Computed values

crystal  symmetry  case  functional  remark  result  experimental value
AgTi2  Cmmm, orthorhombic  -  EAM (force field)  -  volume per atom 17.9 Å^3/atom  -
PtAu5  P-62m, hexagonal  -  DFT-HSE06  -  volume per atom 17.1 Å^3/atom  -
Mn2Fe3Ga3  Pmmm  -  DFT-PBEsol  -  magnetic moment per atom 1.39 μ_B/atom  -
ZnNi3  I4/mmm  on the lattice of NbNi3  DFT-PBEsol  -  magnetic moment per atom 0.30 μ_B/atom  -
LuSrF5  C2/c, monoclinic  -  DFT-r2SCAN  -  ΔE_f -4.37 eV atom⁻¹  -
Al4Co5Fe  P4/mmm, tetragonal  at 20 GPa  DFT-r2SCAN  -  magnetic moment per atom 0.55 μ_B/atom  -
dichromium carbide  I4/mcm, tetragonal  -  rev-vdW-DF2  -  mean density of states in a window of roughly ±0.2 eV centred on E_F 0.874 states/eV per atom  -
HfTaF6  Fm-3m  on the lattice of HfVF6  PET-OMat-S (machine-learned potential)  -  C11 264.1 GPa; C12 19.50 GPa; C44 -24.20 GPa  -
Ni2CrCa5O8  P4/mmm, tetragonal  -  SevenNet-0 (machine-learned potential)  -  G_VRH 59.60 GPa; Hill Young's modulus E_H 155.0 GPa; C11 230.1 GPa; C12 88.77 GPa; C13 87.11 GPa; C33 183.3 GPa  -
Au6PdMg  I4/mmm, tetragonal  -2.4% biaxial strain in the (001) plane, other dimensions held  DFT-PBEsol  -  mean density of states in a window of roughly ±0.2 eV centred on E_F 0.291 states/eV per atom; avg. in-plane stress (+ = tension) -9.472 GPa  -
BaSrIrMg  R3m  -  DFT-PBEsol  -  volume per atom 35.5 Å^3/atom  -
W6Nb7O30  P3, trigonal  -  DFT-r2SCAN  -  ΔE_f -2.42 eV atom⁻¹  -
Cd3SbI3  Pm  -  DFT-PBEsol  -  softest optical mode frequency at q = 0 (negative if unstable) 18.35 cm⁻¹  -
Cr2NiScO6  R3, rhombohedral  -  MACE-MPA-0 (machine-learned potential)  not the ground state  C44 95.24 GPa; ν (Hill average) 0.302; speed of sound (longitudinal, polycrystalline) 8.056 km s⁻¹; polycrystalline transverse sound velocity 4.290 km s⁻¹; Debye temperature from elastic constants 653.1 K  -
B13P2  R-3m, rhombohedral  -  DFT-r2SCAN  -  crystallographic density D_x 2.497 g/cm³; mean NN distance 1.764 Å; lattice constant a 6.072 Å; lattice parameter c 12.65 Å; average of the 4 shortest interatomic distances from the P site 1.863 Å  density = 2.75 g/cm³ (X-ray), a = 5.984, c = 11.85 Å
PtPdGe  P6_3mc, hexagonal  +1.2% biaxial strain in the (0001) plane  DFT-r2SCAN  -  lattice constant a 4.141 Å; lattice parameter c 6.508 Å; crystallographic density D_x 12.86 g/cm³; mean NN distance 2.525 Å; shortest Pt–neighbor distance in the first coordination shell 2.501 Å; longest center-to-vertex distance in the Pt coordination polyhedron 2.925 Å  -